Formula, Symmetry, System, Method, Remark, "Q (V_Sc mechanism, equilibrium, Sc-rich, from the most stable site) [eV]", "Q (V_Al mechanism, equilibrium, Sc-rich, from the most stable site) [eV]", "Q (V_Sc mechanism, equilibrium, Al-rich, from the most stable site) [eV]", "Q (V_Al mechanism, equilibrium, Al-rich, from the most stable site) [eV]"
ScAl, "Pm-3m, cubic", "dissolved Na, Δμi ≤ 0 and vacancy E_f ≥ 0 as the only bounds on the rich limits, no limits from other compounds", PBEsol on r2SCAN geometries, the same calculation in r2SCAN missed its lab check; this route is in doubt, 3.62, 3.32, 2.08, 5.51